According to DFT (r2SCAN), Gd4B3C4(11-1) surface [P2/m, #10] (GdBC termination above Gd2BC2) has a Δz of surface C (positive away from the slab center) of -0.06 Å, a Δz of surface Gd (positive away from the slab center) of -0.10 Å and a Δz of surface B (positive away from the slab center) of -0.07 Å.

According to DFT (r2SCAN), the (010) face of Ba2Cu(OH)6 (barium hexahydroxocuprate(II)) [P2_1/c, #14] (H termination above a half-occupied layer of O4H2 and BaH) has a Δz of surface H (positive away from the slab center) of -0.33 Å.

At the r2SCAN+rVV10 level, the (100) face of K2MoOCl5 (potassium pentachlorooxomolybdate(V)) [Pnma, #62] (a half-occupied layer of O2Cl2 termination above Mo, 2 Cl, 2 K, Cl, 2 Cl, Cl, 2 K, 2 Cl, Mo and O2Cl2) shows a Δz of surface Cl (positive away from the slab center) of -0.07 Å and a Δz of surface O (positive away from the slab center) of 0.04 Å.

At the DFT (r2SCAN) level, the (001) surface of BaPd [Cmcm] (ending in half a plane of BaPd over BaPd) shows a Δz of surface Ba (positive away from the slab center) of -0.10 Å and a Δz of surface Pd (positive away from the slab center) of -0.40 Å.